DFT results

crystal; space group; system; functional; remark; result
PbNiCl4; C2/m; -3% biaxial strain in the (100) plane; rev-vdW-DF2; -; "longest Ni–neighbour distance in the first coordination sphere 2.426 Å; strain component in the direction normal to (100) 3.495 %"
Rh2O3(III)-type In2O3; -; +1.5% shear, axes [100] and [001]; DFT (PBEsol); doubtful; hole effective mass (harmonic mean over directions) 2.353 m_e